Computed values

PtHfSi [Pnma, orthorhombic] was studied in PBEsol, where its ΔHf equals -1.17 eV/atom.

Within r²SCAN, Pt2Co3Mn3 [P4mm, tetragonal] (remark: not the ground state) is found to have a density of states within about 0.4 eV of the Fermi energy of 0.622 states/eV per atom, a spin polarization near the Fermi level of -48.50 % and a largest single-site spin moment (m_max) of 3.881 Bohr magnetons.